We ran r2SCAN-D4/SMD//B3LYP-D4 with 12 explicit outer waters on the aqueous equilibrium [Fe(H2O)6]³⁺ + C5H7O2⁻ ⇌ [Fe(C5H7O2)(H2O)4]²⁺ + 2 H2O (ligand, in any protonation state: acetylacetonate) (remark: the same calculation in ωB97M-V/SMD missed its lab check; the method's mean absolute error on like measurements is 1.9 log units) and found that its lg K for complex formation at 25 °C is 15.2.
When the aqueous equilibrium [Ru(NH3)2(H2O)4]³⁺ + NH3 ⇌ [Ru(NH3)3(H2O)3]³⁺ + H2O is calculated with PBE0-D3(BJ)/SMD//B3LYP-D4 with 12 explicit outer waters (remark: the same calculation in ωB97M-V/SMD missed its lab check; the method's mean absolute error on like measurements is 2.2 log units), the lg K for complex formation at 25 °C is 5.3.
When the ligand substitution [In(H2O)6]³⁺ + C3H5O3⁻ → [In(C3H5O3)(H2O)4]²⁺ + 2 H2O in water (ligand, in any protonation state: L-lactate) is calculated with ωB97M-V/C-PCM//B3LYP-D4 with no outer waters (remark: the same calculation in ωB97M-V/SMD missed its lab check), the lg K for complex formation at 25 °C is 15.4.
We ran ωB97M-V/SMD//B3LYP-D4 with no outer waters on the aqueous equilibrium [Fe(H2O)6]³⁺ + C10H12N2O8⁴⁻ ⇌ [Fe(C10H12N2O8)(H2O)]⁻ + 5 H2O (ligand, in any protonation state: ethylenediaminetetraacetate) (remark: this method missed its lab check; the method's mean absolute error on like measurements is 8.1 log units; a ligand is largely a radical, so the oxidation state is only formal) and found that its lg K for complex formation at 25 °C is 71.5 and its standard Gibbs free energy change for the reaction at 25 °C is -407.9 kJ/mol.
When the aqueous equilibrium [Ba(H2O)9]²⁺ + F⁻ ⇌ [BaF(H2O)7]⁺ + 2 H2O is calculated with r2SCAN-D4/SMD//B3LYP-D4 with 12 explicit outer waters (remark: the same calculation in ωB97M-V/SMD missed its lab check; the method's mean absolute error on like measurements is 1.9 log units), the lg K for complex formation at 25 °C is 0.4.
We ran DLPNO-CCSD(T)/CBS//B3LYP-D4 plus ωB97M-V/SMD solvation with no outer waters on the binding of NH3 to [Bi(NH3)2(H2O)6]³⁺ in water to give [Bi(NH3)3(H2O)3]³⁺ and 3 H2O (remark: the same calculation in ωB97M-V/SMD missed its lab check; the method's mean absolute error on like measurements is 9.5 log units) and found that its lg K for complex formation at 25 °C is 6.7.
We ran PBE0-D3(BJ)/SMD//B3LYP-D4 with 12 explicit outer waters on the aqueous equilibrium [Au(H2O)4]³⁺ + C3H3N2⁻ ⇌ [Au(C3H4N2)(OH)(H2O)2]²⁺ + H2O (ligand, in any protonation state: imidazole) (remark: the same calculation in ωB97M-V/SMD missed its lab check; the method's mean absolute error on like measurements is 2.2 log units) and found that its lg K for complex formation at 25 °C is 30.4.
When the aqueous-phase ligand exchange [Zn(H2O)6]²⁺ + C3H5O3⁻ → [Zn(C3H5O3)(H2O)5]⁺ + H2O (ligand, in any protonation state: L-lactate) is calculated with r2SCAN-D4/SMD//B3LYP-D4 with 12 explicit outer waters (remark: the same calculation in ωB97M-V/SMD missed its lab check; the method's mean absolute error on like measurements is 1.9 log units), the lg K for complex formation at 25 °C is 4.3.
We ran DLPNO-CCSD(T)/CBS//B3LYP-D4 plus ωB97M-V/SMD solvation with no outer waters on the aqueous-phase ligand exchange [Pd(H2O)4]²⁺ + CH2N5⁻ → [Pd(CH3N5)(OH)(H2O)2]⁺ + H2O (ligand, in any protonation state: 5-aminotetrazolate) (remark: the same calculation in ωB97M-V/SMD missed its lab check; the method's mean absolute error on like measurements is 9.5 log units) and found that its lg K for complex formation at 25 °C is 18.5.
When the substitution of H2O in [GaCl(H2O)5]²⁺ by Cl⁻ to give [GaCl2(H2O)4]⁺ in water is calculated with r2SCAN-D4/SMD//B3LYP-D4 with 12 explicit outer waters (remark: the same calculation in ωB97M-V/SMD missed its lab check; the method's mean absolute error on like measurements is 1.9 log units), the lg K for complex formation at 25 °C is -0.6.
We ran r2SCAN-D4/SMD//B3LYP-D4 with no outer waters on the aqueous equilibrium [Ru(CH3N5)(OH)(H2O)4]²⁺ + CH2N5⁻ ⇌ [Ru(CH3N5)2(OH)2(H2O)2]⁺ + H2O (ligand, in any protonation state: 5-aminotetrazolate) (remark: the same calculation in ωB97M-V/SMD missed its lab check; the method's mean absolute error on like measurements is 8.8 log units) and found that its lg K for complex formation at 25 °C is 18.0.
We ran r2SCAN-D4/SMD//B3LYP-D4 with 12 explicit outer waters on the aqueous complex-formation reaction Cu(CH2N5)(H2O)5⁺ + CH2N5⁻ = Cu(CH2N5)2(H2O)3⁰ + 2 H2O (ligand, in any protonation state: 5-aminotetrazolate) (remark: the same calculation in ωB97M-V/SMD missed its lab check; the method's mean absolute error on like measurements is 1.9 log units; a structure keeps a stray imaginary mode) and found that its lg K for complex formation at 25 °C is 3.4.